Computed values

With r²SCAN+rVV10, we obtain for an N atom (bonded to C and W, and to Ru of the surface) of intact adsorbed W(NtBu)2(NMe2)2 on adsorbate-free Ru(0001) (surface coverage 0.63 nm⁻²) (remark: partly dissociated, with a bond stretched by over 18%; at best metastable, as a reacted form is lower) an internuclear distance of the nitrogen-carbon bond of 1.47 Å, an internuclear distance of the nitrogen-tungsten bond of 1.90 Å, a bond length between adsorbate N and surface Ru of 2.06 Å and a z coordinate relative to the highest non-hydrogen atom of the slab without adsorbate of 2.2 Å.
With r²SCAN+rVV10, we obtain for an N atom (bonded to 2 C and W, and to Si of the surface; one of 2 alike) of intact adsorbed W(NtBu)2(NMe2)2 on bare (0001)-oriented β-Si<sub>3</sub>N<sub>4</sub> surface (surface coverage 0.67 nm⁻²) (remark: the surface is metastable, as it has a lower form; partly dissociated, with a bond stretched by over 18%) an internuclear distance of the nitrogen-carbon bond of 1.48 Å, an internuclear distance of the nitrogen-tungsten bond of 2.41 Å, a bond length between adsorbate N and surface Si of 1.79 Å and a z coordinate relative to the highest non-hydrogen atom of the slab without adsorbate of 1.3 Å.
With RPBE at r²SCAN's lattice, we obtain for a titanium-for-silicon substitution adjacent to a nitrogen interstitial (Ti<sub>Si</sub>–N<sub>i</sub>) in 4H-silicon carbide (4H, q = +2, Cs symmetry) a d(N–C) at the defect of 1.276 Å.
With r²SCAN+rVV10, we obtain for an N atom (in a molecule with no bond to the surface; bonded to 2 C and Si) of intact adsorbed SiH3(NiPr2) on bare Ir(111) (coverage 0.98 per nm²) (remark: at best metastable, as a reacted form is lower) an internuclear distance of the nitrogen-carbon bond of 1.47 Å, an internuclear distance of the nitrogen-silicon bond of 1.72 Å and a z coordinate relative to the highest non-hydrogen atom of the slab without adsorbate of 4.5 Å.